Calculated properties

At the r2SCAN+rVV10 level, the band of the bend of OH bonded to Si (mixed with the Si-O stretch of OH bonded to Si; motion of the slab's own bonds; 4 modes per cell) at the reacting site after the step O-H* + SiMe3Cl → O-SiMe2Cl* + CH4 on (101) surface of α-cristobalite SiO2 with 4.9 Q³ silanols/nm² (1.6 nm² supercell) (remark: not checked against measurements; the product may have lower forms) shows an integrated IR absorption intensity per cell, polarised along the surface normal of 320 km/mol.